Relaxed structures from a DFT study of randomly placed In atoms on Al sites in Al (Fm-3m); 25.0 per 100 lattice sites

They can include metastable forms, forms that only their symmetry keeps from distorting, and reference structures, such as a clean host or a free molecule. Many lattices were held, and may come from another functional. Learned potentials proposed many of the starting structures, and made any amorphous part.

A periodic cell (156 Al and 52 In atoms), relaxed in PBEsol with the lattice free:
208
Lattice="4.1567 -10.891 10.5203 4.1833 -8.6267 -12.5495 14.5781 6.5074 -0.0433" pbc="T T T"
Al 6.187 -8.693 -10.482
Al 12.538 -6.146 -10.513
Al 10.507 -4.198 -10.507
Al 14.598 -4.165 -10.488
Al 18.794 -4.248 -10.52
Al 16.729 -2.253 -10.54
In 8.314 -6.523 -10.375
In 12.681 -8.605 -8.61
Al 8.46 -4.13 -8.61
Al 10.573 -6.28 -8.534
Al 14.69 -6.207 -8.538
Al 18.711 -6.231 -8.455
Al 16.674 -4.214 -8.493
Al 16.686 -0.185 -8.464
Al 6.214 -10.764 -8.425
Al 10.35 -10.803 -8.434
Al 8.237 -8.757 -8.365
Al 4.123 -8.741 -8.449
Al 6.057 -6.672 -8.396
Al 12.534 -4.192 -8.418
Al 14.579 -2.204 -8.394
In 8.337 -6.316 -6.618
Al 6.237 -12.797 -6.456
Al 6.125 -8.793 -6.456
Al 10.379 -8.598 -6.507
Al 16.607 -6.313 -6.501
Al 18.668 -4.296 -6.453
Al 14.65 -4.199 -6.467
Al 10.463 -4.144 -6.474
Al 14.552 -0.078 -6.468
Al 16.592 1.824 -6.494
Al 8.315 -10.83 -6.436
In 12.551 -10.801 -6.4
Al 4.079 -6.694 -6.428
In 12.614 -6.539 -6.365
Al 6.148 -4.304 -6.389
Al 16.661 -2.186 -6.448
In 8.28 -2.05 -6.36
Al 12.485 -2.084 -6.406
Al 10.475 -12.988 -6.325
In 18.716 -8.543 -6.305
Al 14.773 -8.822 -6.195
Al 6.163 -10.879 -4.481
Al 10.357 -6.353 -4.461
Al 14.64 -2.089 -4.467
Al 16.639 -0.087 -4.46
Al 8.284 -12.867 -4.397
Al 4.128 -8.758 -4.433
In 21.099 -8.829 -4.444
Al 18.602 -6.35 -4.415
Al 16.646 -4.251 -4.439
In 4.005 -4.17 -4.356
Al 12.591 -0.03 -4.395
In 8.325 -8.625 -4.337
In 6.166 -6.47 -4.348
Al 8.415 -4.163 -4.342
In 12.517 -4.225 -4.256
Al 10.419 -2.02 -4.318
Al 14.686 2.005 -4.327
Al 10.215 -15.036 -4.186
Al 16.631 -13.205 -4.198
Al 12.617 -13.046 -4.166
In 10.462 -10.858 -4.167
Al 14.53 -10.925 -4.19
Al 16.691 -8.886 -4.188
Al 12.553 -8.736 -4.178
In 14.786 -6.586 -4.167
Al 8.31 0.134 -4.152
Al 18.698 -11.185 -4.148
Al 6.229 -1.979 -4.148
Al 6.293 -13.167 -2.459
In 18.92 -8.84 -2.27
Al 3.885 -6.242 -2.279
Al 8.327 -1.997 -2.294
Al 14.708 0.117 -2.329
In 12.264 -6.526 -2.19
Al 14.795 -4.315 -2.187
Al 10.206 -3.995 -2.197
In 16.726 -2.138 -2.205
In 12.601 2.248 -2.153
In 12.421 -15.232 -2.052
Al 16.635 -15.124 -2.069
Al 18.764 -13.229 -2.116
Al 14.554 -13.135 -2.085
Al 20.889 -11.146 -2.074
In 16.566 -11.043 -2.09
In 7.968 -10.698 -2.052
Al 14.604 -8.849 -2.108
Al 16.847 -6.742 -2.103
In 18.913 -4.478 -2.149
In 6.374 -4.324 -2.118
Al 1.931 -4.13 -2.139
In 12.656 -2.061 -2.115
Al 4.199 -1.949 -2.06
Al 6.245 0.12 -2.142
In 10.474 0.065 -2.052
Al 10.371 -17.491 -2.02
Al 8.33 -15.494 -1.997
In 10.361 -13.069 -2.025
Al 12.718 -10.912 -2.033
Al 10.582 -8.853 -1.984
In 8.617 -6.51 -2.042
Al 14.63 4.407 -2.008
In 5.885 -8.337 -1.896
In 14.617 -6.577 -0.161
In 8.029 -13.122 -0.115
Al 18.959 -6.805 -0.06
In 12.305 -4.346 -0.079
Al 12.826 0.141 -0.124
Al 6.295 2.268 -0.054
Al 8.284 -17.561 0.036
In 18.73 -11.049 0.004
Al 20.887 -9.011 0.022
Al 12.613 -8.804 0.049
Al 16.654 -8.807 0.042
In 4.142 -4.269 -0.003
Al 2.115 -2.054 0.014
Al 4.204 0.028 0.001
In 16.579 0.035 0.006
Al 14.67 2.388 0.027
Al 10.419 2.501 0.002
Al 12.538 4.402 0.009
Al 14.59 6.403 -0.012
Al 10.236 -15.464 0.126
Al 16.614 -13.143 0.088
Al 12.719 -12.919 0.064
In 10.478 -10.872 0.145
In 16.874 -4.302 0.084
Al 10.118 -2.288 0.08
In 6.401 -2.15 0.1
Al 14.538 -2.174 0.129
In 8.291 0.166 0.09
Al 14.611 -10.841 0.153
Al 8.479 -4.52 0.218
In 8.201 -8.688 0.267
Al 10.436 -6.734 0.3
Al 6.272 -6.389 0.373
Al 5.972 -10.814 0.467
Al 4.245 -8.516 0.488
In 10.684 0.134 1.847
In 10.229 -13.171 2.048
Al 18.742 -8.936 2.04
Al 12.334 -2.25 2.045
Al 12.539 2.458 1.997
Al 14.66 -12.937 2.08
In 16.783 -6.649 2.127
Al 2.073 -4.116 2.149
Al 4.085 -2.031 2.127
Al 8.251 -15.536 2.168
Al 16.624 -10.915 2.177
Al 12.636 -10.719 2.213
Al 14.684 -8.846 2.234
In 14.554 -4.341 2.192
Al 16.649 -2.029 2.189
Al 6.14 0.007 2.214
In 6.278 -13.166 2.303
Al 8.277 -10.8 2.336
Al 10.495 -8.777 2.33
In 12.583 -6.671 2.263
Al 8.413 -6.416 2.274
Al 4.202 -6.332 2.255
Al 10.447 -4.423 2.323
Al 6.341 -4.298 2.256
Al 8.433 -2.455 2.334
In 14.432 0.087 2.252
Al 6.138 -8.592 2.446
Al 18.694 -4.146 2.483
Al 4.18 -4.14 4.079
Al 16.695 0.38 4.076
Al 6.275 -6.306 4.188
Al 6.295 -10.833 4.339
Al 14.612 -10.811 4.277
Al 16.647 -8.871 4.272
Al 8.404 -4.47 4.303
Al 16.559 -4.486 4.348
Al 10.654 -2.32 4.254
Al 12.285 0.124 4.275
Al 8.375 -12.742 4.388
Al 10.41 -10.758 4.374
Al 12.493 -8.779 4.378
In 8.33 -8.563 4.359
Al 14.624 -6.689 4.375
In 18.791 -6.679 4.38
Al 10.437 -6.503 4.39
Al 12.454 -4.492 4.417
In 14.481 -2.206 4.351
In 3.899 -8.464 4.479
Al 4.214 -6.088 6.076
Al 14.549 -8.717 6.264
Al 12.488 -6.627 6.317
Al 10.434 -8.67 6.45
Al 16.548 -6.599 6.352
Al 14.509 -4.591 6.37
Al 10.448 -4.471 6.378
In 18.724 -4.4 6.428
Al 6.325 -12.859 6.528
Al 8.346 -10.815 6.473
In 6.192 -8.564 6.511
Al 8.359 -6.418 6.487
Al 16.48 -2.563 6.511
Al 12.415 -2.443 6.485
Al 12.493 -8.584 8.381
Al 10.45 -6.578 8.386
Al 14.498 -6.571 8.369
Al 8.396 -8.758 8.485
Al 16.586 -4.572 8.499
Al 6.332 -10.887 8.608
Al 4.159 -8.939 8.661

A periodic cell (156 Al and 52 In atoms), relaxed in PBEsol with the lattice free:
208
Lattice="4.2869 -8.5416 -12.7336 -12.5968 4.2443 -8.3837 8.4199 12.7181 -4.2327" pbc="T T T"
In -2.025 4.12 -23.437
Al 0.094 6.382 -23.34
In -2.022 6.335 -21.225
Al 2.119 6.454 -21.241
In -6.289 -2.058 -21.111
Al -4.204 0.161 -21.089
Al 0.105 8.589 -21.132
In -2.091 2.143 -21.001
In 0.214 4.117 -21.042
Al -4.29 4.263 -20.982
In -4.102 -2.037 -19.04
Al -4.313 2.061 -18.96
In 6.415 4.314 -18.978
Al -4.189 6.377 -18.954
In 4.167 6.388 -18.964
In 0.153 6.464 -18.968
Al 2.187 8.678 -18.963
Al 0.114 10.58 -19.033
Al -6.337 -4.267 -18.9
Al -2.043 0.043 -18.907
Al -6.374 0.111 -18.927
Al 0.201 1.949 -18.851
Al 4.361 1.964 -18.886
Al -2.107 4.327 -18.94
Al -2.045 8.495 -18.947
Al -8.293 -2.067 -18.826
Al 2.363 -0.119 -18.83
In 2.27 4.111 -18.789
In -4.036 -4.2 -16.962
Al 2.248 10.594 -16.969
Al 2.498 -2.235 -16.878
Al -4.292 -0.01 -16.899
Al 0.136 -0.037 -16.894
Al 2.23 1.947 -16.854
Al -6.339 2.067 -16.93
In -2.027 2.084 -16.861
In -4.237 4.279 -16.872
Al -0.041 4.275 -16.877
Al -2.067 6.429 -16.905
Al -4.193 8.386 -16.903
Al 0.105 8.488 -16.859
In -2.054 10.625 -16.949
In 0.14 -4.723 -16.779
Al -6.3 -2.062 -16.841
Al -2.083 -1.863 -16.813
Al -8.26 0 -16.769
Al 4.323 -0.001 -16.832
Al 6.294 2.02 -16.81
Al 10.352 2.237 -16.761
Al 4.385 4.115 -16.752
Al 2.138 6.508 -16.75
Al 4.215 8.552 -16.8
Al 8.38 4.196 -16.638
Al 6.363 6.337 -16.605
Al 10.629 4.427 -14.861
Al 0.015 6.388 -14.887
Al 4.21 6.399 -14.862
Al 8.577 6.411 -14.91
Al -2.168 8.348 -14.898
Al 6.397 8.596 -14.889
Al 2.388 -4.29 -14.757
In 0.203 -2.216 -14.838
Al 8.386 -2.108 -14.822
Al -4.157 -1.99 -14.776
Al -6.286 -0.09 -14.788
Al 8.256 1.985 -14.813
Al -8.214 2.092 -14.844
Al 0.09 2.097 -14.798
Al 6.283 4.086 -14.797
In 2.167 4.17 -14.825
Al -1.944 4.425 -14.772
Al -4.189 6.333 -14.805
Al -6.217 8.479 -14.849
Al 2.234 8.458 -14.781
Al -4.241 10.552 -14.818
In 0.168 10.636 -14.843
Al -2.144 12.711 -14.776
Al -1.93 -0.101 -14.663
In 2.214 0.045 -14.664
Al 6.31 -0.038 -14.696
In -4.232 2.023 -14.734
Al 4.363 2.055 -14.708
Al -6.288 4.187 -14.694
In -2.056 -4.244 -14.637
Al 4.253 -2.067 -14.642
Al 0.078 -6.248 -14.244
Al -2.156 10.563 -12.955
In 6.333 6.359 -12.873
In 4.281 -8.462 -12.756
Al -8.184 -0.009 -12.79
In -10.46 1.896 -12.817
In 8.45 4.211 -12.753
Al 2.209 6.32 -12.774
Al 4.268 8.548 -12.845
Al 2.341 10.644 -12.814
Al -4.177 -0.122 -12.697
In -1.953 2.201 -12.717
Al -8.316 4.045 -12.691
Al 4.286 4.081 -12.661
Al -4.143 4.286 -12.736
Al -6.15 6.256 -12.661
In -0.068 8.355 -12.738
Al 8.454 8.428 -12.731
Al -6.394 10.422 -12.703
Al 2.314 -6.189 -12.626
Al 4.255 -4.106 -12.621
Al -2.047 -2.069 -12.617
Al 2.223 -2.104 -12.571
Al 6.352 -2.064 -12.649
Al 0.125 -0.023 -12.564
Al 4.316 0.025 -12.571
Al 6.316 2.049 -12.646
Al -6.283 2.053 -12.637
Al 0.126 4.34 -12.635
Al -2.037 6.157 -12.633
Al 10.609 6.292 -12.618
In -4.141 8.339 -12.619
Al -4.006 12.654 -12.603
In 0.008 12.743 -12.646
Al -2.126 14.792 -12.617
Al 0.131 -4.125 -12.505
Al 2.185 2.118 -12.507
Al -6.154 4.13 -10.764
Al 4.323 10.537 -10.834
Al -6.062 -0.011 -10.7
Al -8.383 2.003 -10.7
Al -4.123 2.187 -10.697
Al -10.432 4.176 -10.691
In -8.381 6.308 -10.723
Al 6.423 8.431 -10.727
Al -4.164 -2.169 -10.628
Al 4.317 -2.02 -10.589
Al 2.2 -0.07 -10.607
Al 6.301 0.003 -10.616
Al 4.331 2.093 -10.601
Al 0.12 2.156 -10.585
Al 2.14 4.254 -10.629
Al -4.055 6.108 -10.577
In 4.254 6.335 -10.592
Al 8.415 6.333 -10.628
In 2.065 8.539 -10.578
Al -6.475 8.577 -10.568
Al 2.129 12.448 -10.593
Al 0.099 -2.093 -10.517
In -2.058 -0.017 -10.5
Al 6.356 4.126 -10.533
Al -1.965 4.211 -10.533
Al 0.085 6.192 -10.471
In -3.932 10.493 -10.541
In -0.301 10.552 -10.513
Al -2.136 12.945 -10.477
In 2.238 -4.196 -10.425
Al -1.989 8.082 -10.415
Al -0.1 14.822 -10.443
Al 2.049 14.606 -8.761
In 6.397 10.499 -8.68
Al 8.358 8.292 -8.603
In 4.224 12.609 -8.592
Al -2.011 -2.248 -8.508
Al 2.28 -2.033 -8.452
Al -4.137 -0.083 -8.459
Al 0.159 -0.081 -8.469
Al 4.38 -0.079 -8.542
In -6.166 2.047 -8.53
Al -1.977 2.147 -8.539
In 2.211 2.101 -8.55
Al 6.301 2.16 -8.53
Al -4.008 4.128 -8.52
Al 0.033 4.194 -8.481
Al 4.286 4.249 -8.505
Al 6.437 6.224 -8.523
In -6.223 6.288 -8.505
Al -0.085 12.719 -8.472
In -8.455 4.09 -8.424
Al -1.998 6.15 -8.426
Al 2.018 6.21 -8.333
Al -0.041 8.309 -8.279
In -4.082 8.383 -8.3
In 4.137 8.495 -8.347
Al 1.899 10.592 -8.3
Al -1.928 10.444 -8.099
Al -1.99 -0.015 -6.67
Al 2.151 -4.291 -6.615
Al 0.105 -2.236 -6.647
Al 2.267 -0.089 -6.455
Al -4.019 2.01 -6.511
Al 0.044 2.11 -6.529
Al -1.988 4.099 -6.453
Al 4.215 6.156 -6.453
Al 2.029 4.222 -6.36
Al -0.079 6.247 -6.389
In 4.301 2.095 -6.311
Al -6.132 4.035 -6.332
Al 1.985 8.497 -6.299
In 8.345 10.558 -6.309
In 6.071 12.865 -6.264
In -4.104 6.193 -6.053
In 6.223 8.43 -6.125
Al 4.007 10.566 -6.065
Al -1.963 2.023 -4.51
In 0.083 -0.025 -4.434
Al 2.026 2.151 -4.382
Al -0.111 4.092 -4.383
Al 4.246 4.265 -4.355
In 2.023 6.37 -4.315
Al 3.973 8.52 -4.152
Al -0.082 2.149 -2.3
In 1.98 4.306 -2.164

A periodic cell (156 Al and 52 In atoms), relaxed in PBEsol with the lattice free:
208
Lattice="0.3582 8.7046 12.2836 -0.3947 -12.9782 8.135 17.1847 0.6036 0.0906" pbc="T T T"
Al 0.169 0.018 0.137
Al 8.847 0.315 0.265
In 12.806 -1.661 1.903
Al 8.416 -2.051 1.967
In 6.44 0.058 2.031
Al 10.962 0.648 2.002
Al 4.189 -2.03 2.097
Al 17.059 -1.597 2.068
Al 2.204 0.163 2.079
Al 15.019 0.479 2.166
In 2.041 -2.146 4.027
Al 1.936 -6.15 4.13
Al 4.128 -4.214 4.071
Al 8.485 -3.928 4.081
Al 17.017 -3.688 4.059
In 10.678 -1.706 4.077
Al 14.889 -1.671 4.106
Al 4.288 0.062 4.118
In 17.088 0.783 4.127
In 15.031 -5.841 4.186
Al 10.946 -5.75 4.206
Al 12.939 -3.732 4.22
Al 6.187 -2.15 4.195
In 8.583 0.336 4.191
Al 12.951 0.561 4.159
Al 2.328 2.35 4.155
Al 10.827 2.495 4.16
Al 6.609 2.56 4.202
Al 15.01 2.846 4.218
In 8.582 -6.226 5.938
Al 4.478 2.461 5.948
In 6.167 -8.729 6.044
Al 6.281 0.128 5.97
Al 10.992 -7.984 6.093
Al 10.794 -3.742 6.148
Al 8.274 -2.03 6.091
Al 12.89 2.696 6.076
Al -0.046 -6.306 6.229
Al 4.034 -6.213 6.158
Al 2.071 -4.264 6.194
Al 6.196 -4.206 6.173
Al 4.202 -2.213 6.198
Al 12.893 -1.581 6.194
In 16.981 -1.632 6.217
In 2.226 0.093 6.171
Al 10.934 0.562 6.239
Al 14.856 0.605 6.157
Al 8.757 2.588 6.167
Al 17.234 2.939 6.177
Al 1.761 -8.525 6.296
Al 14.98 -8.061 6.311
Al 12.915 -5.849 6.262
Al 14.907 -3.771 6.372
In 10.561 -10.378 7.88
Al 6.458 2.481 7.933
Al 4.481 4.582 7.935
In 8.471 0.207 8.025
Al 8.694 4.605 8.042
Al 1.713 -10.775 8.099
In 4.054 -8.569 8.113
In 8.375 -8.318 8.14
Al 6.14 -6.3 8.143
Al 6.235 -2.043 8.112
Al 10.724 -1.695 8.088
Al 17.281 5.06 8.138
Al 12.761 -12.303 8.16
Al -0.166 -8.498 8.249
Al 12.887 -8.049 8.24
Al 1.991 -6.357 8.181
Al 14.923 -5.997 8.239
Al 0.022 -4.335 8.172
Al 4.112 -4.257 8.188
In 8.529 -4.017 8.203
Al 12.761 -3.716 8.185
Al 2.147 -2.289 8.246
Al 14.844 -1.53 8.205
In 4.456 0.242 8.211
Al 12.899 0.622 8.184
In 2.27 2.444 8.157
Al 10.871 2.666 8.168
Al 6.41 -10.642 8.311
In 10.771 -5.975 8.325
In 15.197 2.783 8.284
In 12.976 4.826 8.256
In 14.938 -10.195 8.412
In 17.2 0.573 8.361
Al 10.768 0.478 10.031
Al -0.054 -10.657 10.198
In 4.016 -10.702 10.218
Al 1.941 -8.459 10.195
Al -0.05 -6.414 10.154
Al 4.067 -6.376 10.216
Al 2.054 -4.347 10.201
In 6.275 -4.186 10.231
In 14.972 -3.798 10.198
Al -0.012 -2.327 10.187
Al 14.958 0.439 10.247
In 8.528 2.441 10.178
In 6.379 4.554 10.203
In 0.375 6.526 10.231
Al 4.44 6.789 10.197
Al 8.305 -10.477 10.323
Al 6.239 -8.362 10.296
In 10.629 -8.303 10.334
Al 4.158 -2.16 10.286
Al 8.6 -1.913 10.288
In 12.731 -1.597 10.343
Al 6.444 -0.124 10.29
Al 13.073 2.597 10.305
In 2.61 4.501 10.283
Al 10.859 4.735 10.29
In 8.654 6.721 10.341
Al 12.703 -10.347 10.365
Al 14.781 -7.963 10.371
Al 8.327 -6.297 10.421
Al 12.848 -5.958 10.44
In 2.265 0.067 10.361
Al 0.194 2.405 10.373
Al 15.375 4.911 10.427
In 13.415 7.033 10.359
Al 10.687 -3.95 10.492
Al 4.713 2.2 10.456
In -0.209 -8.551 12.226
Al 4.055 -8.409 12.225
Al 2.025 -6.365 12.221
Al -0.004 -4.389 12.241
Al 4.076 -4.274 12.244
Al 2.017 -2.349 12.211
In 10.902 2.516 12.224
Al 8.267 -8.396 12.301
Al 6.151 -6.351 12.285
Al 10.479 -6.103 12.338
Al 8.402 -4.12 12.28
Al 12.886 -3.866 12.337
Al 6.259 -2.084 12.283
Al 15.148 -1.658 12.308
Al 4.509 0.159 12.268
In 17.065 0.633 12.285
Al 2.401 2.415 12.273
Al 0.221 4.406 12.343
Al 13.064 4.742 12.254
Al 4.357 8.732 12.288
Al 12.727 -8.05 12.412
Al 14.965 -5.841 12.402
Al 13.297 0.726 12.396
Al 15.197 2.891 12.359
Al 8.681 4.587 12.396
Al 6.456 6.581 12.361
Al 10.863 6.705 12.41
Al 15.506 7.221 12.389
In 10.592 -1.621 12.47
In 8.414 0.341 12.502
Al 4.483 4.539 12.538
Al 2.468 6.657 12.462
Al 6.5 2.489 12.64
Al 10.392 -8.321 14.147
In 2.233 0.033 14.087
Al 1.987 -8.415 14.22
Al 6.203 -8.359 14.245
Al 4.083 -6.316 14.212
Al 8.255 -6.269 14.196
Al 6.16 -4.255 14.213
Al 4.153 -2.221 14.167
Al 0.259 2.382 14.21
Al 14.815 -7.98 14.334
Al -0.024 -6.359 14.309
Al 2.041 -4.308 14.258
Al 15.158 -3.758 14.337
Al 8.072 -2.172 14.308
Al 17.132 -1.716 14.347
Al 4.3 2.391 14.321
Al 2.304 4.434 14.266
Al 10.964 4.695 14.344
Al 15.297 4.992 14.267
In 13.079 -1.646 14.358
Al 6.163 -0.038 14.369
Al 15.161 0.578 14.448
Al 13.263 2.915 14.41
Al 6.645 4.69 14.401
In 12.732 -5.814 14.495
In 10.471 -3.878 14.529
Al 8.85 2.739 14.452
In 11.11 0.698 14.596
Al 10.185 -6.358 16.212
Al 2.078 -6.32 16.214
Al 6.134 -6.266 16.186
Al 4.113 -4.239 16.246
In 8.632 0.038 16.152
Al 15.105 -5.791 16.33
Al -0.024 -4.264 16.292
Al 8.127 -4.193 16.276
Al 2.087 -2.328 16.263
Al 6.08 -2.182 16.258
In 6.545 2.376 16.253
In 0.278 0.05 16.365
Al 13.328 -3.629 16.541
Al 15.274 -1.514 16.471
In 4.092 0.142 16.454
Al 13.362 0.701 16.557
In 10.978 -1.725 16.687
In 10.664 -4.26 18.29
Al 8.467 -2.261 18.323
Al 3.961 -2.164 18.346
Al 2.041 -4.251 18.358
Al 0.133 -2.18 18.38
Al 13.338 -1.447 18.45
Al 15.243 -3.612 18.506
In 6.177 -4.061 18.591
